{"compound": "AgBF4", "space_group": "Cmcm", "method": "PBE", "density [g/cm³]": 3.683, "mean distance to the nearest neighbour [Å]": 1.606, "lattice constant a [Å]": 7.218, "lattice constant b [Å]": 6.596, "lattice constant c [Å]": 7.375, "mean distance from the Ag site to its 8 nearest neighbours [Å]": 2.647}